Simulation summary

According to r2SCAN+rVV10+SOC, InGaAl2N4 (space group R3m) has a mean atomic volume of 11.8 Å³/atom.

According to HISS, ScTiZn (space group P4/nmm) has a calculated electronic band gap of 0.00 eV.

At the DFT (PBEsol) level, Zn2SnSiAs4 (space group I-42m) (under 1 GPa pressure) (remark: doubtful: the gap is so narrow that the bands may be crossed or inverted) shows a calculated smallest valence-to-conduction band gap at the same k-point of 0.084 eV.

At the rSCAN level, ZnAg5 (space group P4/mmm) shows an electronic density of states near the Fermi level (within about 0.2 eV) of 0.264 states/eV per atom.

According to HSE06 hybrid DFT, In2GaNSb2 (space group P3m1) has a calculated electronic band gap of 0.00 eV.

At the DFT-LDA level, MgZr3Pt2PdAl2 (space group Amm2) shows an electronic density of states near the Fermi level (within about 0.2 eV) of 0.531 states/eV per atom.

At the AM05 level, Ta2FeCoNi4 (space group Cmmm) (remark: doubtful: it includes the strain energy of another functional's geometry) shows a mixing enthalpy with respect to I4/mmm TaCoNi2 and I4/mmm TaFeNi2 of 5.977 meV per atom.

At the BEEF-vdW level, SrRuTeO6 (space group P312) shows a bulk modulus K of 91 GPa.

At the HISS level, LiGaS2 (lithium gallium disulfide) (space group I-42d) (fixed LiInS2 cell) shows a calculated smallest valence-to-conduction band gap at the same k-point of 4.087 eV. In the lab, unstrained LiGaS2 (Pna21) shows a band gap of 4.15 eV.

According to MACE-MPA-0 (machine-learned potential), Ir2CoNi (space group C2/m) (+1.5% uniaxial strain along [100], other dimensions held) has a lowest zone-center optical phonon frequency (negative if imaginary) of 95.11 cm⁻¹.

At the DD-r2SCANH level, Cs2KMoI6 (space group Fm-3m) shows a maximum local spin moment of 2.617 μB.

At the r2SCAN meta-GGA level, WMo5Al2 (space group P-4m2) shows an electronic density of states near the Fermi level (within about 0.2 eV) of 0.439 states/eV per atom.

According to PET-OMat-S (machine-learned potential), HfNbIn (space group I4mm) has an E_f of -0.03 eV atom⁻¹.

According to PET-MAD-S 1.6+D3(BJ) (machine-learned potential), NaAlP2S6 (space group C2) has a mean atomic volume of 20.6 Å³/atom.

At the LC-ωPBE level, CaMnSi2O6 (space group R-3) (remark: without LO-TO splitting) shows a maximum zone-center phonon frequency (no LO-TO splitting) of 1112 cm⁻¹.

At the r2SCAN meta-GGA level, HfZr3P2 (space group I4mm) (fixed HfTi3P2 cell) shows a ρ0λ along c of 14.45 10⁻¹⁶ Ω m².

According to PET-OMAD-S (machine-learned potential), AuAgSn (space group P4/nmm) has a G_VRH of 10.29 GPa, a VRH Young's modulus of 29.72 GPa, an elastic stiffness constant C11 of 95.97 GPa, an elastic stiffness constant C12 of 95.21 GPa, an elastic stiffness constant C13 of 74.63 GPa and an elastic stiffness constant C33 of 120.9 GPa.

According to AM05+SOC, Ba3FeNb2O9 (space group P-3m1) has a net magnetic moment μ of 0.07 Bohr magnetons per atom.

According to PBEsol+DMFT, Ta5Cr (space group P4/mmm) has a highest long-lived on-site d-electron moment in the paramagnetic (PM) phase of 0.483 μB, a largest instantaneous d-shell magnetic moment of 1.966 μB and a quasiparticle mass enhancement of 1.132.

At the r2SCAN50 level, Rb2CAs2 (space group C2/m) shows a calculated smallest valence-to-conduction band gap at the same k-point of 4.182 eV.

According to HSE06 hybrid DFT, Ba2BiSbO6 (space group R-3) has an E_f of -2.04 eV atom⁻¹.

At the EAM (force field) level, Co2PtNi2 (space group C2/m) (remark: without LO-TO splitting) shows a maximum zone-center phonon frequency (no LO-TO splitting) of 282 cm⁻¹.

According to r2SCAN meta-GGA, Ta2Se (space group P4/nmm) (+3% (001) biaxial strain) has an electronic density of states near the Fermi level (within about 0.2 eV) of 0.503 states/eV per atom.

According to r2SCAN meta-GGA, MoAl (space group Cmcm) has an electronic density of states near the Fermi level (within about 0.2 eV) of 0.684 states/eV per atom, a Fermi-surface average of vF of 3.678 10⁵ m/s, a direction-averaged Drude plasma frequency of 4.510 eV and a direction-averaged ρλ of 11.10 10⁻¹⁶ Ω m².